Calculated properties

formula & symmetry & system & method & result \\
\hline
MoRu & P-6m2, no. 187 & (11-20) slab, thickness t = 8.3 Å & DFT (r2SCAN) & density of electronic states g(E) within roughly 0.2 eV on either side of the Fermi level 0.937 states/eV per atom \\
FeCoNi₂ & Pmm2, no. 25 & - & DFT-PBE & density of electronic states g(E) within roughly 0.2 eV on either side of the Fermi level 1.044 states/eV per atom; average band velocity magnitude at E_F 2.597 10⁵ m/s; spin polarization around the Fermi energy -69.71 %; Hill shear modulus 80.16 GPa; E_Hill 211.2 GPa; maximum site-projected spin moment 2.666 μB \\
CoB & - & (100) film, about 8 Å thick & DFT-PBE & density of electronic states g(E) within roughly 0.2 eV on either side of the Fermi level 0.766 states/eV per atom \\
B₃N₂P & P3m1, no. 156 & (11-20) slab, thickness t = 4.1 Å & DFT-PBEsol & density of electronic states g(E) within roughly 0.2 eV on either side of the Fermi level 0.124 states/eV per atom \\
ordered Ta₀.₅Nb₀.₅Ru & P4/mmm, no. 123 & (110) slab, thickness t = 6.4 Å & rVV10 & density of electronic states g(E) within roughly 0.2 eV on either side of the Fermi level 0.838 states/eV per atom \\
NiSi2 & Fm-3m & (111) surface, 15.6 Å film & DFT-PBE & density of electronic states g(E) within roughly 0.2 eV on either side of the Fermi level 0.323 states/eV per atom \\
TiSi & - & slab cut parallel to the (001) plane, about 10 Å thick, with platinum in place of the outermost silicon & AM05 & density of electronic states g(E) within roughly 0.2 eV on either side of the Fermi level 0.936 states/eV per atom; spin polarization around the Fermi energy 1.91 %; maximum site-projected spin moment 0.335 μB \\
TiSn₂S₄Se₂ & C2/m, no. 12 & freestanding sheet, 2-layer slab & DFT (LDA) & density of electronic states g(E) within roughly 0.2 eV on either side of the Fermi level 0.184 states/eV per atom \\
TiTaSiGe & Cm, no. 8 & - & optB86b-vdW & density of electronic states g(E) within roughly 0.2 eV on either side of the Fermi level 0.492 states/eV per atom; average band velocity magnitude at E_F 4.466 10⁵ m/s \\
TiRuO₄ & Cmmm, no. 65 & - & WC & density of electronic states g(E) within roughly 0.2 eV on either side of the Fermi level 0.664 states/eV per atom \\
bct In & - & - & DFT-PBE & density of electronic states g(E) within roughly 0.2 eV on either side of the Fermi level 0.459 states/eV per atom; average band velocity magnitude at E_F 14.39 10⁵ m/s \\
orthorhombic PtSi & Pnma & (100) surface, 14.0 Å film & PW91 & density of electronic states g(E) within roughly 0.2 eV on either side of the Fermi level 0.297 states/eV per atom \\